DFT results

bare β-Si3N4(0001), band of the N-C stretch of CH2 bonded to C and N (mixed with the rock of CH3 bonded to N; rock of CH3 bonded to C; the 2nd highest in wavenumber of 3 such; 2 modes per cell) at the reacting site after the step Hf(NEtMe)4 → Hf(NEtMe)3* + NEtMe*, 1.5 nm² cell; rev-vdW-DF2 (remark: such values missed their lab check in r2SCAN+rVV10; the product may have lower forms); harmonic wavenumber (intensity-weighted mean) 854 cm-1